Computed values

We ran DD-RSH-CAM on a Mg-on-Zn substitution (Mg_Zn) in ordered ZnSe0.25S0.75 in P-43m, cubic (atomically ordered alloy) and found that its Mg–S nearest-neighbour bond length for charge 0 is 2.40 Å and its magnitude of the Mg displacement from its lattice site for defect charge 0 is 0.02 Å.